{"compound": "Sc3Pt2Al", "space_group": "Immm, #71", "method": "r2SCAN", "mean atomic volume [Å3/atom]": 19.0}
{"compound": "Ti6GaSi", "space_group": "P-6m2, #187", "method": "r2SCAN", "cell parameter a [Å]": 5.658, "unit-cell parameter c [Å]": 4.558}
{"compound": "HfPtPdCu(100) surface", "space_group": "I-4m2, #119", "system": "7.9 Å thin film", "method": "PBEsol", "work function Φ [eV]": 4.55}
{"compound": "cadmium diarsenide (CdAs2)", "space_group": "I4_122, #98", "system": "indium on the arsenic site (In_As), site fraction 1/16", "method": "SCAN+rVV10", "total magnetic moment per cell [μ_B]": 0.015, "largest local magnetic moment (spin contribution) [μ_B]": 0.000}
{"compound": "PbSnS2", "space_group": "P-1, #2", "system": "antimony on the tin site (Sb_Sn), site fraction 1/8", "method": "AM05", "remark": "doubtful: it includes the strain energy of another functional's geometry", "ΔE_sub [eV]": 0.99}
{"compound": "LaFI2", "system": "barium on the lanthanum site (Ba_La) in a sheet, site fraction 1/9", "method": "optB88-vdW", "ΔE_sub [eV]": 1.58}
{"compound": "NiBi2F8", "space_group": "C2/m, #12", "system": "2D form, number of layers: 1", "method": "HSE06", "remark": "not the ground state", "electron affinity χ [eV]": 3.87}
{"compound": "Co3PtCu5", "space_group": "Fmm2, #42", "method": "r2SCAN", "formation energy per atom [eV atom⁻¹]": 0.05}
{"compound": "hexagonal-diamond Ge", "space_group": "P63/mmc", "method": "BLYP", "DOS within ~0.4 eV of E_F [states/eV per atom]": 0.062}
{"compound": "Sc4FeTe", "space_group": "C2/c", "system": "(001) surface, 10.1 Å film", "method": "optB88-vdW", "remark": "doubtful: it includes the strain energy of another functional's geometry", "surface energy per unit area [J m⁻²]": 1.47}
{"compound": "Ba2PoMnO6", "space_group": "Fm-3m, #225", "method": "PBEsol", "remark": "not the ground state", "mean atomic volume [Å3/atom]": 13.9}
{"compound": "Hf3S4Se2", "space_group": "P31m", "system": "neutral S-on-Se antisite, 27-atom cell, from the pure elements", "method": "PET-OMAD-S+D3(BJ) (machine-learned potential)", "E_form [eV]": -0.62}